Computed values

Compound; Space group; Method; Bare Drude plasma energy [eV]; Smallest eigenvalue of the unscreened plasma frequency tensor [eV]; Lowest volume plasmon energy Ep [eV]; Solar absorptivity of the opaque material [%]; Light transmittance τv of a 10 nm layer [%]; Energy width ΔE of the hyperbolic window [eV]
HfIr2Cu; P4/mmm, #123; DFT (r2SCAN); 4.54; 3.34; 9.91; 42; 15; 0.00